Calculated properties

The 99Ru Mössbauer spectrum of SrRuO3 (space group C2/m) was studied in r2SCAN, where its isomer shift (IS) at the Ru site relative to Ru metal equals -0.20 mm/s, its Ru Mössbauer quadrupole coupling constant e²qQ equals 0.66 mm/s, its ruthenium electric field gradient (Vzz) equals 8.57 ×10²¹ V/m² and its η of the EFG at Ru equals 0.37.

Within r2SCAN, tetragonal Ba2Pt3ZnGa4 (space group P-4m2) is found to have an average Ba Bader charge of 1.29 e, an average Pt Bader charge of -1.26 e, an average Zn Bader charge of -0.05 e and an average Ga Bader charge of 0.31 e.

trigonal Cs3Ag2YF9 (space group P-3m1) was studied in r2SCAN, where its g(EF) equals 0.21 per eV per atom.

rhombohedral CaPb2Br6 (space group R-3m) was studied in r²SCAN+rVV10, where its electron effective mass equals 0.49 m_e.

Within r²SCAN+rVV10, monoclinic Ca2RhBi2 (space group C2/m) is found to have a single-crystal elastic constant C46 of 1.0 GPa.

Within r²SCAN+rVV10, Cd(NH2)I (space group Pmma) is found to have a ΔE_hull of 11 meV/atom, a cohesive energy (E_coh) of 2.90 eV atom⁻¹, a crystallographic density Dx of 4.60 g/cc and a SOC-corrected formation energy of -0.445 eV atom⁻¹.

monoclinic Ba3Y4Te8 (space group C2/m) was studied in HSE06, where its computed bandgap energy equals 0.00 eV.

Within r2SCAN, orthorhombic TmPS (space group Pnma) is found to have an incompressibility of 91 GPa.

Within r²SCAN + spin-orbit coupling, tetragonal Na2CdSiO4 (space group I-4) is found to have a spin splitting of the valence band of 2 meV and a spin splitting of the conduction band of 0.00 meV.

Ni-struvite (NH4NiPO4·6H2O) was studied in r²SCAN+U+rVV10, where its crystallographic density Dx equals 2.02 g/cc.

tetragonal BiSn4Se5 (space group I4) was studied in r²SCAN+rVV10, where its D(EF) with spin-orbit interaction equals 0.26 per eV per atom.

triclinic SrH4P2O6 (space group P-1) was studied in r²SCAN+rVV10, where its single-crystal elastic constant C44 equals 16.0 GPa, its single-crystal elastic constant C55 equals 22.7 GPa, its single-crystal elastic constant C66 equals 31.4 GPa, its single-crystal elastic constant C14 equals 0.4 GPa, its single-crystal elastic constant C15 equals 0.2 GPa and its single-crystal elastic constant C16 equals -1.3 GPa.

triclinic Na2Ni(CO3)(PO4) (space group P1) was studied in r²SCAN+U, where its free-carrier plasma frequency equals 0.78 eV, its r.m.s. Fermi speed equals 1.23 ×10⁵ m/s, its product of resistivity and mean free path equals 116 ×10⁻¹⁶ Ω m², its smallest intraband plasma frequency equals 0.09 eV, its ωp,max equals 1.32 eV and its resistivity–mean free path product along the best axis equals 42.9 ×10⁻¹⁶ Ω m².

orthorhombic RbNaAg2Br4 (space group I222) was studied in r²SCAN+rVV10, where its effective hole mass parallel to b equals 0.48 m_e, its hole effective mass along the a axis equals 0.61 m_e and its mh* (∥ c) equals 1.4 m_e.

Within r2SCAN, orthorhombic Pd3PtBi2 (space group Immm) is found to have a D(EF) with spin-orbit interaction of 0.58 per eV per atom.

Zr3Pt4Sb4 (space group I-42m) was studied in r2SCAN, where its enthalpy of formation equals -1.02 eV atom⁻¹.